Computed values

We ran PET-OMat-S (machine-learned potential) on PdNi3Ge2 (space group P4mm) and found that its compression modulus is 162 GPa.

We ran BLYP on HfMnIrSn (space group F-43m) and found that its compression modulus is 178 GPa.

When Cs₃TlF₄ (space group R3m) is calculated with SevenNet-l3i5 (machine-learned potential), the compression modulus is 14 GPa.

When NaHgSe (space group C2/m) is calculated with PET-MAD-S 1.6 (machine-learned potential), the compression modulus is 15 GPa.

When VTe₂ (space group Pa3̄) is calculated with r²SCAN+rVV10, the compression modulus is 62 GPa.

When AgCu₇ (space group Fm3̄m) is calculated with r²SCAN, the compression modulus is 151 GPa.

When antifluorite Li₂Se is calculated with GGA-PBEsol, the compression modulus is 35 GPa.

When ZnGd3O (space group R-3m) (on the lattice of MgGd3O) is calculated with GGA-PBEsol, the compression modulus is 60 GPa.

We ran r²SCAN on BaLiBi (space group P6₃/mmc) and found that its compression modulus is 29 GPa.

We ran PET-OMAD-S (machine-learned potential) on WNb₂MoAs₄ (space group Pmm2) and found that its compression modulus is 174 GPa.

When Cd₄BeS₅ (space group R3m) is calculated with PET-MAD-S 1.6 (machine-learned potential), the compression modulus is 62 GPa.

We ran SevenNet-l3i5 (machine-learned potential) on TiCo₆Al₅ (space group Cmmm) and found that its compression modulus is 165 GPa.